P-type carriers in GeSb2Se4 [No. 160] was studied in HSE06 with spin–orbit coupling, where its highest power factor normalised by the relaxation time at room temperature equals 5.5 ×10¹⁰ W/(m K² s), its highest power factor normalised by the relaxation time at 600 K equals 16 ×10¹⁰ W/(m K² s) and its highest power factor normalised by the relaxation time at 900 K equals 26 ×10¹⁰ W/(m K² s).

Holes in Ti2Ru3As2 [R3m] was studied in HSE06 with spin–orbit coupling, where its highest power factor normalised by the relaxation time at room temperature equals 8.4 ×10¹⁰ W/(m K² s), its highest power factor normalised by the relaxation time at 600 K equals 26 ×10¹⁰ W/(m K² s) and its highest power factor normalised by the relaxation time at 900 K equals 47 ×10¹⁰ W/(m K² s).

Within HSE06 with spin–orbit coupling, holes in GeSb2Te4 [Pbam] is found to have a highest power factor normalised by the relaxation time at room temperature of 16 ×10¹⁰ W/(m K² s), a highest power factor normalised by the relaxation time at 600 K of 32 ×10¹⁰ W/(m K² s) and a highest power factor normalised by the relaxation time at 900 K of 45 ×10¹⁰ W/(m K² s).

N-type carriers in Ga2SSe2 [No. 9] was studied in HSE06 with spin–orbit coupling, where its highest power factor normalised by the relaxation time at room temperature equals 1.9 ×10¹⁰ W/(m K² s), its highest power factor normalised by the relaxation time at 600 K equals 9.3 ×10¹⁰ W/(m K² s) and its highest power factor normalised by the relaxation time at 900 K equals 26 ×10¹⁰ W/(m K² s).

Electrons in GaV3O9 [C2/c] was studied in HSE06 with spin–orbit coupling, where its highest power factor normalised by the relaxation time at room temperature equals 7.7 ×10¹⁰ W/(m K² s), its highest power factor normalised by the relaxation time at 600 K equals 10 ×10¹⁰ W/(m K² s) and its highest power factor normalised by the relaxation time at 900 K equals 11 ×10¹⁰ W/(m K² s).

N-type carriers in wurtzite-stannite Cu2HgS4Si was studied in r²SCAN with spin–orbit coupling (remark: The undoped crystal's own electrons and holes change the coefficient by 10 μV/K or more up to 10¹⁸ per cm³ at 900 K, and the second set's often at heavier doping and lower temperature too. Those values hang on the gap, and on giving electrons and holes the same relaxation time. r2SCAN usually makes a gap too narrow. HSE06 gives these bands a gap of 1.64 eV), where its peak thermoelectric power factor per relaxation time at room temperature for a thermopower magnitude of 100 μV/K or more equals 1.8 ×10¹⁰ W/(m K² s) and its peak thermoelectric power factor per relaxation time at 600 K for a thermopower magnitude of 100 μV/K or more equals 5.2 ×10¹⁰ W/(m K² s).

P-type carriers in NaNbO2 [No. 194] was studied in HSE06 with spin–orbit coupling, where its highest power factor normalised by the relaxation time at room temperature equals 3.8 ×10¹⁰ W/(m K² s), its highest power factor normalised by the relaxation time at 600 K equals 10 ×10¹⁰ W/(m K² s) and its highest power factor normalised by the relaxation time at 900 K equals 18 ×10¹⁰ W/(m K² s).

N-type carriers in BaO7Si2Zn2 [No. 63] was studied in HSE06 with spin–orbit coupling, where its highest power factor normalised by the relaxation time at room temperature equals 2.7 ×10¹⁰ W/(m K² s), its highest power factor normalised by the relaxation time at 600 K equals 7.5 ×10¹⁰ W/(m K² s) and its highest power factor normalised by the relaxation time at 900 K equals 14 ×10¹⁰ W/(m K² s).